{"formula": "WAl5", "sg": "P6322", "case": "(10-10) surface, outer planes as cut: Al4/Al3W/Al3W/Al4 at depths of 0.0/1.4/2.8/4.2 Å", "xc": "rev-vdW-DF2", "remark": "not checked against measurements", "work function [eV]": 3.95}
{"formula": "gas-phase reaction SbI3 + HF → SbFI2 + HI", "xc": "PBE0-D3(BJ)", "remark": "not checked against measurements", "reaction enthalpy change, ΔH_rxn (298 K) [kJ/mol]": 50.5, "reaction entropy change at 298 K, 1 bar [J/(mol K)]": 18}